Simulation summary

Crystal	System	Method	Remark	ΔE_B(O 1s) with respect to the pristine-film O average [eV]
low-density non-crystalline InGaZnO₄ (mass density 5.24 g/cm³)	O atom (neighbours Ga at 1.83 Å (which has 4 O), Zn at 1.91 Å (3 O), In at 2.14 Å (6 O)), defect-free, melt-quenched sample 3	r2SCAN ΔSCF	not checked against measurements; a learned potential made the glass	0.11